Calculated properties

Au7Co (Fm-3m, #225) by HSE12 (remark: not the ground state) => DOS near EF (about ±0.2 eV) 0.252 states/eV per atom, spin polarization near EF 0.98 %, maximum site-projected spin moment 2.092 μ_B
AlLaBi2O6 (P4/mmm, #123) by vdW-DF2 => DOS near EF (about ±0.2 eV) 0.078 states/eV per atom
Sn2NbS4Se2 (P3m1, #156) by LAK => DOS near EF (about ±0.2 eV) 0.331 states/eV per atom
Ti2HfMoC4 (C2/m), +1.5% biaxial strain in the (001) plane by HSE06 hybrid DFT => DOS near EF (about ±0.2 eV) 0.270 states/eV per atom, strain energy 9.352 meV/atom, mean in-plane stress σ∥ (positive = tensile) 9.132 GPa
NiCu2 (P-3m1, #164) by HSE06 hybrid DFT => DOS near EF (about ±0.2 eV) 0.394 states/eV per atom, average Fermi velocity 7.063 10⁵ m/s
Fe3CrSe4 (P-43m, #215) by OFR2 (remark: doubtful) => DOS near EF (about ±0.2 eV) 0.937 states/eV per atom, spin polarization near EF -95.39 %, maximum site-projected spin moment 3.045 μ_B
MnNb2 (P-3m1, #164) by SCAN+rVV10 => DOS near EF (about ±0.2 eV) 0.729 states/eV per atom
CuTiB (P-3m1, #164) by DFT-LDA => DOS near EF (about ±0.2 eV) 0.472 states/eV per atom
WZrS3Se (Pm, #6), under uniaxial strain of +3% in the [001] direction by rev-vdW-DF2 => DOS near EF (about ±0.2 eV) 0.578 states/eV per atom, strain energy 7.488 meV/atom, uniaxial stress σ (positive in tension) 3.936 GPa
AuIrRh2Mg4 (R-3m, #166) by DFT (PBEsol) => DOS near EF (about ±0.2 eV) 0.382 states/eV per atom
Ti2NbZr3Ge4 (Amm2, #38), +0.8% equibiaxial strain in (100) by WC => DOS near EF (about ±0.2 eV) 0.849 states/eV per atom
AlB2 (P6/mmm, #191), under uniaxial strain of +2% in the [1-100] direction by DFT-LDA => DOS near EF (about ±0.2 eV) 0.122 states/eV per atom, strain energy 5.785 meV/atom, uniaxial stress σ (positive in tension) 10.99 GPa